We ran PBEsol on HSE06 geometries on a vacant P site in zinc-blende gallium(III) phosphide in F4̄3m (charge +2, spin 1/2, about C3v symmetry, nucleus: P with 4 Ga at 2.35 to 2.36 Å, 5.77 Å from the atom with the most spin, mean of 3 alike) (remark: this charge is never the stable one; the isotropic part lacks core polarization; in a test radical the isotropic part was over 25% off the all-electron value) and found that its A_iso(³¹P) is 8.04 MHz and its ³¹P anisotropic hyperfine coupling constant b (A∥ = a + 2b) is 3.18 MHz.